Calculated properties

| Formula | Case | Theory | Remark | Segregation energy from substitutional solution in bulk iridium (negative when the solute is bound) [eV] |
|---|---|---|---|---|
| manganese solute at the Σ11[1-10](113) symmetrical tilt grain boundary in face-centered cubic iridium | Ir-site substitution, d = 2.3 Å from the GB plane, GB area per solute 0.86 nm² | r2SCAN | this method missed its lab check | 0.01 |